Simulation summary

Crystal, Symmetry, System, Functional, Remark, Result
amorphous MoO3 with 4.1 OH per nm² (a model of molybdenum's native oxide), -, "reaction O-[C6H11]* + MoCl5 → O-MoCl4* + [C6H11]Cl at a full inhibitor layer of 3-hexyne (bound by hexyne + H* → C6H11*; 2.7 per nm²), 1.46 nm² cell", r2SCAN+rVV10, "not checked against measurements; a structure isn't fully relaxed; from a constrained structure, not a true saddle; one patch of a glass that a learned potential made", apparent activation energy relative to the separated reactants 1.83 eV; activation energy Ea referenced to the adsorbed state 2.69 eV
clean Si(001) 2×1, -, "reaction PH3(g) → PH2* + H* (dissociative adsorption; PH2 goes to the Si atom and H to the Ge atom) at the two atoms of one dimer (bare Si and bare Ge), 2.36 nm² slab cell", r2SCAN+rVV10, -, "ΔZPE‡ (transition state minus adsorbed state) -0.11 eV; ZPE correction to the transition state energy, referenced to the separated reactants -0.01 eV; zero-point vibrational energy (ZPVE) correction to the adsorption energy of the reactant before it reacts 0.10 eV; zero-point energy correction to the reaction energy from the separated reactants to the product 0.05 eV"
gaseous SnMe2(OMe)2, -, name: dimethoxodimethyltin, ωB97X-D3(BJ), -, distance from central Sn to ligand C 2.112 angstrom; distance from central Sn to ligand O 1.967 angstrom; angle C-Sn-C 122 degrees; smallest angle between Sn–C and Sn–O bonds at the same Sn atom 104 degrees; ∠(C–Sn–O)_max 111 degrees; angle O-Sn-O 105 degrees
the reaction C2H6* → C2H5* + H* on Si-terminated hexagonal MoSi2(10-11), -, -, harmonic transition-state theory on RPBE//rev-vdW-DF2, "the reactant is unbound in this method, so this means little", "log10(k1/s⁻¹), forward step, T = 200 °C -6.6; log10(k1/s⁻¹), forward step, T = 300 °C -3.6; log10(k1/s⁻¹), forward step, T = 400 °C -1.4"
bare W(110), -, "reaction CoCp2 → C10H9Co* + H* (by C-H scission; CoCp2 = bis(cyclopentadienyl)cobalt), 1.13 nm² cell, gas at 10 Pa", transition-state theory on r2SCAN+rVV10, this method missed its lab check on sticking probabilities; the adsorbed molecule has a nearly broken bond, "Ea(from adsorbed state, 250 °C) in the Arrhenius rate law 0.43 eV; log10 of the first-order pre-exponential factor for reaction of the adsorbed species in s⁻¹ at 250 °C 13.4; log10 of the forward rate constant from the adsorbed state (s⁻¹) at 250 °C 9.2"
amorphous InGaZnO4, -, "In atom (with a share of the trapped electrons; neighbours O at 2.08, 2.19, 2.27 and 2.47 Å; nearest metal In at 2.82 Å; 1.87 Å from the defect) at an O vacancy (charge 0; the missing O was bonded to 3 In and 1 Ga; nearest metals In at 1.9 Å, In at 2.0 Å, In at 2.5 Å, Ga at 2.5 Å and Ga at 2.9 Å)", r2SCAN ΔSCF, not checked against measurements; a learned potential made the glass, In 3d core-level shift (CLS) from the mean In binding energy in the pristine film -0.45 eV
"dissociative (e,2e) reaction of gas-phase CFClBr2 leading to neutral CFBr2 and the Cl⁺ ion", -, -, r2SCAN-D4//ωB97X-D3(BJ), -, thermochemical threshold at 0 K 16.05 eV
fluorinated (110) face of rutile-phase SnO2 carrying 9.3 fluorine atoms per square nanometer, -, "reaction Sn* + F* + Hhfac(g) → Sn(hfac)* + HF(g) at a top Sn atom (originally bonded to 5 O and 1 F), lateral cell area of 1.29 nm²", RPBE//r2SCAN+rVV10, not checked against measurements; sensitive to the slab's thickness, reaction energy of ligand uptake 1.44 eV
bare Mo(110), -, "reaction MoCl5 → MoCl4* + Cl* at a full inhibitor layer of methanethiol (bound by MeSH → CH3S* + ½ H2; 7.8 per nm²), less one molecule per cell,, 1.54 nm² cell", optB88-vdW//r2SCAN+rVV10, "not checked against measurements; from a constrained structure, not a true saddle; the inhibitors move aside, over an unknown barrier", apparent activation energy relative to the separated reactants -1.10 eV
gaseous RuF(CO)3, -, name: tricarbonylfluororuthenium, ωB97M-V//ωB97X-D3(BJ), -, Ru 4d character of the excess-electron orbital in the relaxed anion 66 %; C 2p character of the excess-electron orbital in the relaxed anion 11 %; O 2p character of the excess-electron orbital in the relaxed anion 9 %; C 2s character of the excess-electron orbital in the relaxed anion 5 %; root-mean-square (RMS) radius of the orbital occupied by the extra electron in the geometry-optimized anion 1.6 angstrom
intermetallic ScBe5, "P6/mmm, #191", cell and coordinates from the r²SCAN meta-GGA, HSE06, -, areal ballistic conductance for transport normal to the (0001) plane 0.579 ×10¹⁵ S/m²; areal ballistic conductance for transport normal to the (10-10) plane 0.593 ×10¹⁵ S/m²; areal ballistic conductance for transport normal to the (11-20) plane 0.618 ×10¹⁵ S/m²; areal ballistic conductance for transport normal to the (10-11) plane 0.650 ×10¹⁵ S/m²
decomposition of surface-bound HCOOH to surface-bound HCOO and H on Rh(111) with 6.0 coadsorbed Cl atoms per nm², -, simulation cell of 1.01 nm² in the surface plane, harmonic transition-state theory on optB88-vdW//rev-vdW-DF2, the same calculation in rev-vdW-DF2 missed its lab check on clean surfaces' barriers; any barrier to entering the layer is left out, "log10 of the reactive sticking coefficient at 300 °C, neglecting site blocking by the layer -1.0"
"Pca2₁ Hf0.5Zr0.5O2 with 6.25% Eu on cation sites, compensated by vacancies on 1.56% of O sites", -, "zero stress, single Hf15Zr15Eu2O63 SQS, single domain, axis 1 ∥ long axis, axis 3 ∥ P (fluorite reference)", r2SCAN+rVV10, -, e33 (clamped-ion) 0.60 C/m2; ionic contribution to the piezoelectric coefficient e33 -2.15 C/m2; clamped-ion elastic constant C33 426 GPa
antipolar orthorhombic (Pbca) HfO2 with uncompensated vacancies on 1.56% of the O sites, -, "clamped to the polar phase's (001) plane at +2% biaxial strain, in its own lowest orientation, Hf32O63 cell", r2SCAN, not checked against measurements, energy relative to the polar orthorhombic Pca2_1 film -19.5 meV per formula unit
scission of CH3CH2CH3* into CH3CH2CH2* and H* on the (011) face of IrSi terminated by Si (axes b < a < c), -, -, RPBE//rev-vdW-DF2, "the reactant is unbound in this method, so this means little", "ETS − EIS, with the adsorbed reactant as initial state 1.28 eV"
AlCpI adsorbed on Al-terminated Al3Ti(110), -, -, RPBE//rev-vdW-DF2, the same calculation in rev-vdW-DF2 missed its lab check, "formation energy taking Al(s), CH4(g), HI(g) and H2(g) as the reference states 4.77 eV"
monoclinic HfO2, -, "In_Hf, net magnetization 2 μB (q = +1), 1 μB (q = 0)", HISS, the same atoms are lower as another defect; the host also self-traps holes; such values missed their lab check, "vertical valence-band-to-defect transition energy, initial charge +1 2.24 eV"
bare Ru(0001) versus amorphous HfO2 with 6.7 OH per nm², -, "initial uptake of HfCl4 after the inhibitor butylamine (100 Pa; a layer with a one-molecule gap in each cell wherever it stays), precursor at 10 Pa", transition-state theory on r2SCAN+rVV10 (no better than guessing on published processes), "this method missed its lab check on sticking probabilities; first steps on ideal surfaces, not a film's selectivity; one patch of a glass that a learned potential made; this approach missed its lab check on selectivity; uptake on Ru(0001) may be too high", log10 of the uptake selectivity for Ru(0001) over HfO2 (ratio of rates) at 150 °C 0.0
[Ru(NH3)(OH)4(H2O)]⁰(aq), -, S = 1 state in an octahedral environment, B3LYP-D4/C-PCM with no outer waters, -, highest harmonic vibrational frequency 3801 cm^-1
gaseous RuF2Cl2⁻, -, "quartet, anion of: dichlorodifluororuthenium", ωB97X-D3(BJ), -, zero point energy (ZPE) 0.169 eV; lowest harmonic vibrational frequency 43 cm^-1; highest harmonic vibrational frequency 628 cm^-1
"Zn–Cl bond cleavage in adsorbed ZnCl on Ni(111), leaving Zn* and Cl*", -, -, r2SCAN+rVV10//rev-vdW-DF2, this method puts whole depositions too far uphill, ΔE of reaction with adsorbates at infinite separation -0.25 eV
rock salt Ga0.75Sc0.25N with Al on 16.7% of the cation sites, -, "stress-free, one quasi-random Ga28Sc12Al8N48 cell", HSE06 on r2SCAN+rVV10 geometries, the same calculation in r2SCAN+rVV10 missed its lab check, ΔE vs. wurtzite (B4) 461.4 meV per formula unit
wurtzite GaN, P63mc, "S on N's site next to interstitial H, charge 0, atom: N with 4 Ga at 1.91 to 1.97 Å, 2.4 Å from the defect", r2SCAN, -, ground-state q_Bader(N) -1.61 e; N Bader charge variation ΔQ with respect to the perfect lattice 0.00 e
Si dangling bond (backed by two O and one Si) with added NH2 near the interface of SiO2 on Si(110), -, 1.4 angstroms inside the SiO2 (amorphous) from interface 1, HISS, "one site in one model; the site was built around H, so may be tight; a lower structure may be missing; not checked against measurements", "passivation reaction energy (negative if exothermic) exchanging atoms with N2 molecules and H2 molecules (Fermi level at mid-gap of Si) -3.05 eV; energy of passivation by NH3 with elimination of 1/2 H2 (EF midway between the Si VBM and CBM, negative if exothermic) -1.82 eV"
4H-SiC, -, "Si_i, net magnetization 1 μB (q = +1), 0 μB (q = 0)", HISS, a lower state was found; one charge is never the lowest (negative U); such values missed their lab check, "vertical emission energy for recombination of a conduction band electron with the defect in charge state +1 1.07 eV; vertical optical ionization energy, electron to the conduction band, initial charge state 0 1.99 eV; vertical emission energy for radiative capture of a hole by the defect in charge state 0 1.69 eV; vertical valence-band-to-defect transition energy, initial charge +1 2.61 eV"
interstitial H in a TiN(001)/m-ZrO2(010)/TiN(001) stack with an excess of 5.5 O per nm², -, "d = 2.0 Å from the electrode's outermost plane, interface 1, 9.2×10¹³ cm^-2", LAK, one site in one model, "number of electrons donated to the metal gate by the defect, Bader partitioning 0.38; Bader charge of the H atom 0.59 e"
bixbyite In2O3, "Ia-3, #206", "Mn_In, charge +1, spin 3/2, on the In site with 6 O at a mean 2.18 Å, about S6 symmetry, nucleus: Mn with 6 O at 1.96 Å, part of the defect and with the most spin", r2SCAN on HSE06 geometries, not checked against measurements, ⁵⁵Mn quadrupole coupling constant CQ 12.1 MHz
gas-phase dissociative ionization e⁻ + AsH2Ph → AsHPh + H⁺ + 2 e⁻, -, -, ωB97M-V//ωB97X-D3(BJ), not checked against measurements, thermochemical threshold at 0 K 16.39 eV
dissociative electron capture by gaseous AlH(OH) to form the AlH⁻ anion and neutral OH, -, -, ωB97M-V//ωB97X-D3(BJ), not checked against measurements, thermochemical threshold at 0 K 3.81 eV
the Σ3 (55-4)/(-1-18)[1-10] asymmetric tilt grain boundary in fcc Al, -, -, LAK + Landauer transport, the same calculation in r2SCAN missed its lab check, area-normalized resistance 0.240 fΩ m²; R̄ (incident from (55-4) grain) 23.4 %; R̄ (incident from (-1-18) grain) 26.8 %; Landauer conductance per unit area 1.048 ×10¹⁵ S/m²
tantalum palladium selenide Ta2PdSe6, "C2/m, #12", "relaxed using the r2SCAN functional, b the shortest axis and a the longest", HSE06 + Boltzmann transport with a constant mean free path, "not checked against measurements; without dispersion, so weakly bound layers or chains may lie too far apart", "three-axis average of the transverse orbital MR at a field-mean free path product of 100 T nm 4.4 %; three-axis average of the transverse orbital MR at a field-mean free path product of 1000 T nm 95 %; longitudinal orbital magnetoresistance Δρ/ρ at Bℓ = 100 T nm, averaged over three axes 4.6 %; longitudinal orbital magnetoresistance Δρ/ρ at Bℓ = 1000 T nm, averaged over three axes 63 %"
CsCl-type NiAl(110) / 4 atomic planes of hcp Ru(0001) / CsCl-type NiAl(110) junction, -, "bottom-to-top order, commensurate at 7:13:7 surface unit cells, ≤1.4% strain, close-packed directions aligned", PBEsol + Landauer transport, the same calculation in r2SCAN missed its lab check on sharp joins of pure metals; an idealized interface, area-normalized resistance 1.46 fΩ m²; average probability of electron reflection 60.2 %; Landauer conductance per unit area 0.4118 ×10¹⁵ S/m²